DFT results

compound & space group & functional & result \\
\hline
Ca$_{2}$Ga$_{3}$Pt$_{4}$Sb & P$\bar{4}$m2 & r²SCAN & ratio of absorption cross-section to particle volume for a small sphere suspended in water at wavelengths of 400 to 700 nm 25 μm²/μm³; ratio of absorption cross-section to particle volume for a small sphere suspended in water at wavelengths of 700 to 1350 nm 4.2 μm²/μm³ \\
Cu$_{4}$Hf$_{2}$Si$_{4}$Ti & Immm & r²SCAN & R(450 nm) 52 %; R(550 nm) 51 %; R(633 nm) 50 %; R(650 nm) 49 % \\